* P2 Pd1 W1 in P63/mmc, constrained to the NiWP2 lattice: r2SCAN+rVV10 calculated band gap 0.00 eV
* Ca1 In1 N1 in P4/nmm: DFT (PBEsol) calculated band gap 0.00 eV
* iridarsenite (IrAs2): HSE06 hybrid DFT calculated band gap 1.31 eV; vs experimental value: optical gap 1.0 eV (arsenopyrite type, powder, 298 K, approximate value, diffuse reflectance)
* Cu2CdGeSe3Te in Cm, +1% uniaxial strain along [010], other dimensions held: HSE06 hybrid DFT calculated band gap 0.80 eV